Calculated properties

compound	space group	method	remark	result	measured
T′-phase Nd2CuO4	-	r2SCAN linear response, Monte Carlo	-	linear-response Néel temperature TN 141 K	Néel temperature = 270 K (approximate, Cu spin ordering)
SrZrSi	Pmmn	r2SCAN meta-GGA	-	volume per atom 28 Å3/atom	-
Rb5GeO3(NH)(NH2)	P-1	B3LYP	-	net magnetization 0.0 μ_B/atom	-
BaThZr2ON4	P4/mmm	r2SCAN meta-GGA	-	bulk elastic modulus 170 GPa	-
Cu2CoSbO5	C2	r2SCAN+U+rVV10	the magnetic order is undecided	net magnetization 0.1 μ_B/atom	-
Y2NiSiO6	P2_1/c	r2SCAN+U	the magnetic order is undecided	maximum local moment m_max 1.70 Bohr magnetons; μ0M 0.00 T; ferromagnetic stabilization energy relative to the lowest competing magnetic order 0.0 meV per magnetic atom	-
NbNi3P3	P2_1/m	r2SCAN+rVV10	-	net magnetization 0.0 μ_B/atom	-
LuCo(BO3)2	R-3	r2SCAN+U	-	net magnetization 0.0 μ_B/atom	-
K2ScIO6	Fm-3m	HSE06 hybrid DFT	-	calculated electronic band gap 3.7 eV	-
LiBaB8	P4/nmm	r2SCAN meta-GGA	-	mass per unit volume 3.71 g/cm3; cohesive energy per atom 5.73 eV/atom; N(EF) 0.089 per eV per atom	-
ScCoIn2	Fm-3m	r2SCAN meta-GGA	-	mass per unit volume 7.42 g/cm3; ΔE vs. competing phases 233 meV atom⁻¹; cohesive energy per atom 3.51 eV/atom; N(EF) 0.28 per eV per atom	-
La2TiAu4O2	Cmcm	r2SCAN meta-GGA	the magnetic order is undecided	net magnetization 0.1 μ_B/atom	-